Simulation summary

crystal	case	theory	remark	result
N + Ag system (two neutral atoms in free space)	lowest electronic state found, classical scattering by the repulsive part of the potential, N striking Ag at rest, by laboratory energy	scalar-relativistic r2SCAN	not checked against measurements	nuclear stopping cross section at 113 eV 59.7 eV Å²; nuclear stopping cross section at 339 eV 107 eV Å²; nuclear stopping cross section at 1130 eV 180 eV Å²; nuclear stopping cross section at 3390 eV 242 eV Å²
the reaction SiF(CH3)3* → Si(CH3)3* + F* on Ru(0001)	-	harmonic transition-state theory on RPBE//rev-vdW-DF2	a lower path, on which other bonds change too, may exist; only an estimate, as no saddle converged; the reactant is unbound in this method, so this means little	200 °C forward rate constant, log10(k/s⁻¹) -6.0; 300 °C forward rate constant, log10(k/s⁻¹) -2.9; 400 °C forward rate constant, log10(k/s⁻¹) -0.6
Gd-doped wurtzite GaN with Gd on 16.7% of cation sites	(0001) film at +1% biaxial strain, one quasi-random Ga40Gd8N48 cell, uniform polarization reversal through the layered hexagonal structure	r2SCAN	not checked against measurements	activation barrier for ferroelectric switching 412.6 meV per formula unit; E_reversed − E_initial (dopants fixed in place) 3.2 meV per formula unit
gas-phase dissociation GaMe2(NHtBu) → GaMe(NHtBu) + CH3	-	B2GP-PLYP-D3(BJ)//ωB97X-D3(BJ)	not checked against measurements	D_0 3.19 eV